Calculated properties

When a Ga atom (bonded to 4 O; to 5 O without the defect; 2.58 Å from the defect) at an O vacancy (charge 0; the missing O was bonded to 1 In and 2 Ga; nearest metals Ga at 1.2 Å, In at 2.2 Å, Ga at 2.6 Å, Ga at 2.8 Å and Ga at 3.5 Å) in amorphous In-Ga oxide (In:Ga = 1:2) is calculated with HSE06 on r2SCAN geometries (remark: such values missed their lab check; a learned potential made the glass), the NQCC C_Q for Ga-71 is 29.7 MHz. We ran DFT (r2SCAN) on a Ga atom (bonded to 5 O; 3.33 Å from the defect) at interstitial H (charge -1; as H on metal; nearest metals Ga at 1.9 Å, Ga at 2.0 Å, In at 2.0 Å, Zn at 2.6 Å and In at 3.3 Å) in non-crystalline In–Ga–Zn oxide with [In]:[Ga]:[Zn] = 2:3:1 (remark: such values missed their lab check; a learned potential made the glass; usually not the lowest form at this charge) and found that its NQCC C_Q for Ga-71 is 13.9 MHz and its electric-field-gradient (EFG) asymmetry η is 0.68. When a Ga atom (bonded to 4 O at 1.85 to 1.90 Å) in In-Ga-O in the amorphous phase (In:Ga at. ratio 1:1) (defect-free, melt-quenched sample 6) is calculated with DFT (r2SCAN) (remark: such values missed their lab check; a learned potential made the glass), the NQCC C_Q for Ga-71 is -14.5 MHz and the electric-field-gradient (EFG) asymmetry η is 0.71. We ran HSE06 on r2SCAN geometries on a Ga atom (neighbours O at 1.78, 1.82, 1.87 and 1.95 Å; nearest metal Ga at 2.75 Å; 2.37 Å from the defect) at an O vacancy (charge +2; the missing O was bonded to 1 In and 2 Ga; nearest metals Ga at 2.4 Å, In at 2.5 Å, Ga at 2.5 Å, Zn at 2.9 Å and Zn at 3.3 Å) in non-crystalline In–Ga–Zn oxide with [In]:[Ga]:[Zn] = 1:3:2 (remark: such values missed their lab check; a learned potential made the glass) and found that its NQCC C_Q for Ga-71 is 30.1 MHz and its electric-field-gradient (EFG) asymmetry η is 0.84. When a Ga atom (bonded to 4 O; 3.38 Å from the defect) at an O vacancy holding two H (charge +2; as one H on metal and a hydroxyl; the missing O was bonded to 1 Ga and 3 Zn; nearest metals Zn at 1.7 Å, Zn at 2.0 Å, Zn at 2.9 Å, Ga at 3.0 Å and Zn at 3.1 Å) in Ga-Zn-O in the amorphous phase (Ga:Zn at. ratio 1:2) is calculated with DFT (r2SCAN) (remark: such values missed their lab check; a learned potential made the glass; includes a lasting rearrangement of the glass), the NQCC C_Q for Ga-71 is 16.1 MHz and the electric-field-gradient (EFG) asymmetry η is 0.45. We ran DFT (r2SCAN) on a Ga atom (bonded to 5 O at 1.88 to 2.00 Å) (the lower in coupling of 2 such) in non-crystalline Ga2O3 (defect-free, melt-quenched sample 5) (remark: such values missed their lab check; a learned potential made the glass) and found that its NQCC C_Q for Ga-71 is 19.6 MHz and its electric-field-gradient (EFG) asymmetry η is 0.41. We ran HSE06 on r2SCAN geometries on a Ga atom (bonded to 5 O; 3.39 Å from the defect) at an O vacancy with two H 2.7 and 4.2 Å away (charge +2; as one H on metal and a hydroxyl; the missing O was bonded to 3 Ga; the metals nearest to the vacant site are Ga at 2.0 Å, Ga at 2.1 Å, Ga at 2.4 Å, Ga at 2.8 Å and Ga at 3.4 Å) in amorphous Ga-Zn oxide (Ga:Zn = 5:1) (remark: such values missed their lab check; a learned potential made the glass) and found that its NQCC C_Q for Ga-71 is -14.2 MHz. We ran LAK on r2SCAN geometries on a Ga atom (bonded to 5 O; 2.84 Å from the defect) at interstitial H (charge -1; as H on metal; nearest metals Ga at 1.6 Å, Ga at 2.3 Å, Ga at 2.4 Å, Ga at 2.8 Å and Ga at 3.0 Å) in In-Ga-O in the amorphous phase (In:Ga at. ratio 1:5) (remark: such values missed their lab check; a learned potential made the glass; usually not the lowest form at this charge) and found that its NQCC C_Q for Ga-71 is 14.8 MHz.